r²SCAN predicts that MoCr₄Zn in F4̄3m has a D(E) averaged from about 0.2 eV below to about 0.2 eV above EF of 0.394 states/eV per atom, a shear modulus (VRH average) of 106.0 GPa, a Young's modulus E in the Hill approximation of 276.4 GPa, an elastic tensor component C11 of 355.0 GPa, an elastic tensor component C12 of 175.2 GPa and an elastic tensor component C44 of 118.3 GPa.

r²SCAN predicts that SrMgPt₄Sn₂ in R3̄m (uniaxial [0001] strain of +1%) has a D(E) averaged from about 0.2 eV below to about 0.2 eV above EF of 0.329 states/eV per atom, an energy relative to the unstrained structure of 0.500 meV/atom and a longitudinal stress in uniaxial tension (+) or compression (−) of 0.810 GPa.

v2-sregTM gives Fe₃Ir₂Ni₅ in P3m1 a D(E) averaged from about 0.2 eV below to about 0.2 eV above EF of 1.237 states/eV per atom, a degree of spin polarisation around EF of -25.62 % and a maximum local spin moment of 2.636 Bohr magnetons.

HSE06 gives Y₂AsBi in P4/mmm a D(E) averaged from about 0.2 eV below to about 0.2 eV above EF of 0.067 states/eV per atom.

r²SCAN predicts that B2 PdAl ((001) biaxial strain, ε = -0.8%) has a D(E) averaged from about 0.2 eV below to about 0.2 eV above EF of 0.299 states/eV per atom and an average Fermi velocity of 11.00 10⁵ m/s.

LDA predicts that InAl₃N₂Sb₂ in Cmm2 has a D(E) averaged from about 0.2 eV below to about 0.2 eV above EF of 0.278 states/eV per atom.

LAK predicts that CrNbF₆ in P4/mmm (spin-unpolarized) has a D(E) averaged from about 0.2 eV below to about 0.2 eV above EF of 1.272 states/eV per atom.

GGA-PBEsol gives Y4SeS4 in C2/m a D(E) averaged from about 0.2 eV below to about 0.2 eV above EF of 0.373 states/eV per atom.

PBEsol+SOC gives Zn₃CuSe₄ in P4̄3m (remark: doubtful: the average over energy may be far from the value at the Fermi level itself, and can even change the other way) a D(E) averaged from about 0.2 eV below to about 0.2 eV above EF of 0.561 states/eV per atom.

LDA (VWN) predicts that Hf₄BP₃ in Pm3̄m (pressurized to 6 GPa) has a D(E) averaged from about 0.2 eV below to about 0.2 eV above EF of 0.356 states/eV per atom.

HSEsol predicts that Sc₄RuCo₂Zn in R3̄m has a D(E) averaged from about 0.2 eV below to about 0.2 eV above EF of 0.400 states/eV per atom.

HSE06 predicts that Ti₂WAl₂ in C2/m ((001) biaxial strain, ε = +2.4%) has a D(E) averaged from about 0.2 eV below to about 0.2 eV above EF of 0.363 states/eV per atom, an energy relative to the unstrained structure of 17.31 meV/atom and a mean in-plane stress (negative in compression) of 6.955 GPa.